Simulation summary

Within SCAN, Sr2TiSnO6 [Fm-3m, #225] is found to have a calculated band-gap energy of 3.5 eV.
Within HSE06, PdSeI2 [P-1, #2] is found to have a calculated band-gap energy of 0.8 eV.